Zr-substituted perovskite SrTiO<sub>3</sub> (4 Zr on Ti sites per 8 formula units) (one SQS supercell, lattice and ions fully relaxed) was studied in r2SCAN+rVV10 (remark: not checked against measurements), where its excess energy over a mechanical mixture of 0.5 perovskite SrTiO<sub>3</sub> and 0.5 perovskite SrZrO<sub>3</sub> equals 93.1 meV per formula unit.
Within scalar-relativistic r2SCAN, the zirconium–rhenium neutral-atom pair in isolation (lowest-energy state found, separate α and β spatial orbitals) is found to have an excess of α over β electrons at an interatomic distance of 1.4 Å of 1, an excess of α over β electrons at an interatomic distance of 1.5 Å of 1, an excess of α over β electrons at an interatomic distance of 1.6 Å of 1, an excess of α over β electrons at an interatomic distance of 1.8 Å of 1 and an excess of α over β electrons at an interatomic distance of 2 Å of 1.
Within HSE06, an O vacancy with added H near the interface of amorphous HfO2 on amorphous In3GaZn2O8 (5.1 Å into the amorphous HfO2 from interface 1) (remark: one site in one model; one charge is only metastable; the passivant doesn't stay bonded at the defect; this method missed its lab check) is found to have a +3/+1 CTL referenced to the VBM of amorphous In<sub>3</sub>GaZn<sub>2</sub>O<sub>8</sub> of 2.48 eV.
An F atom (in C5H2F5O2; bonded to C, and to Ti of the surface) of reacted hexafluoroacetylacetone (enol) (split into C5H2F5O2 (on Ti) and F (on Ti)) on clean TiN(100) (θ = 0.86 nm⁻²) was studied in r2SCAN ΔSCF on r2SCAN+rVV10 geometries (remark: its lab check passed, but had no case like this; other products may be lower), where its F 1s binding energy (referenced to the Fermi level, calibrated to one measured line) equals 688.07 eV.
P21/c Hf<sub>0.5</sub>Zr<sub>0.5</sub>O<sub>2</sub> with 3.12% of the cations replaced by Gd and 3.12% by Ta (zero stress, one Hf<sub>15</sub>Zr<sub>15</sub>GdTaO<sub>64</sub> special quasirandom structure (SQS)) was studied in r2SCAN (remark: not checked against measurements), where its relative energy with respect to the ferroelectric Pca2_1 phase equals -50.7 meV per formula unit.
Within r2SCAN-D4//ωB97X-D3(BJ), the gas-phase dissociation BCl3(NCMe) → BCl3 + MeCN (NCMe: acetonitrile) (remark: not checked against measurements) is found to have a 0 K bond dissociation energy of 0.35 eV.
Within r2SCAN+rVV10, a free-standing (0001) film of 5 cation layers cut from layered hexagonal (P63/mmc) AlN (Miller indices referred to a 3.3 × 3.3 × 4.1 Å cell, clean surface) (remark: not checked against measurements) is found to have an effective CN in cation plane 1, numbered from the surface inward and averaged over both faces of 3.9, an effective CN in cation plane 2, numbered from the surface inward and averaged over both faces of 4.6 and an effective CN in cation plane 3, numbered from the surface inward and averaged over both faces of 4.7.
The initial uptake of HfCl4 after the inhibitor (dimethylamino)trimethylsilane (100 Pa; a layer with a one-molecule gap in each cell wherever it stays) on clean W(110) compared with amorphous SiO<sub>2</sub> with an OH density of 4.1 nm⁻² (P<sub>prec</sub> = 10 Pa) was studied in transition-state theory on r2SCAN+rVV10 (no better than guessing on published processes) (remark: this method missed its lab check on sticking probabilities; first steps on ideal surfaces, not a film's selectivity; one patch of a glass that a learned potential made; the slab has a lower form; this approach missed its lab check on selectivity; uptake on SiO2 may be too high; uptake on W(110) may be too high), where its log10 uptake rate on W(110) minus log10 uptake rate on SiO<sub>2</sub> at 150 °C equals 1.5 and its log10 uptake rate on W(110) minus log10 uptake rate on SiO<sub>2</sub> at 250 °C equals 2.0.
Within r2SCAN-D4/SMD//B3LYP-D4, the Si-O bond-breaking step for hydridosilsesquioxane (cluster model SiH(OSiH<sub>3</sub>)<sub>2</sub>-OSiH<sub>3</sub>) reacting with F⁻ in water (associative attack at 1 molar etchant, with 3 more water molecules included explicitly) (remark: this method missed its lab check; in ωB97M-V/SMD it lies below a neighboring minimum, so is no barrier from that side) is found to have a G<sub>rel</sub> of the 1st TS (forming Si–F bond, 25 °C, zero at separated reactants) of 34.0 kJ mol⁻¹.
gaseous Zr(SiH3)(OMe)3 (name: trimethoxo(silyl)zirconium) was studied in binary-encounter-Bethe (BEB) theory on Hartree-Fock orbitals with an ωB97M-V threshold (remark: not checked against measurements; Hartree-Fock's electronic state may differ from DFT's), where its total electron-impact ionization cross section Q<sub>ion</sub>(70 eV) equals 21.0 Å², its total electron-impact ionization cross section Q<sub>ion</sub>(100 eV) equals 20.7 Å², its total electron-impact ionization cross section Q<sub>ion</sub>(200 eV) equals 16.7 Å², its total electron-impact ionization cross section Q<sub>ion</sub>(500 eV) equals 9.94 Å² and its total electron-impact ionization cross section Q<sub>ion</sub>(1000 eV) equals 6.06 Å².
Within ωB97M-V//ωB97X-D3(BJ), the gas-phase dissociation CF2Br2⁺ → CFBr2 + F⁺ (remark: not checked against measurements) is found to have a D(0 K) of 11.74 eV.
The reaction [C2H3O2]* + Hf(MeCp)2Me2 → Me* + [C2H3O2]Hf(MeCp)2Me (Hf(MeCp)2Me2 = dimethylbis(methylcyclopentadienyl)hafnium) at a full inhibitor layer of acetic acid (bound by AcOH + NH2* → C2H3O2* + NH3; 4.3 per nm²), less one molecule per cell, on amorphous Si3N4 with 4.3 NH2 and 4.3 NH per nm² (1.16 nm² cell, gas at 10 Pa) was studied in transition-state theory on HSE06-D3(BJ)//r2SCAN+rVV10 (remark: not checked against measurements; crowded by its periodic images; from a constrained structure, not a true saddle; its edge-sharing tetrahedra may be unusually reactive; one patch of a glass that a learned potential made; the slab has a lower form; with estimated vibrations), where its base-10 logarithm of the per-site net rate in s⁻¹ at 150 °C, assuming no competing reactions equals -13.2, its base-10 logarithm of the per-site net rate in s⁻¹ at 250 °C, assuming no competing reactions equals -11.2 and its base-10 logarithm of the per-site net rate in s⁻¹ at 350 °C, assuming no competing reactions equals -9.8.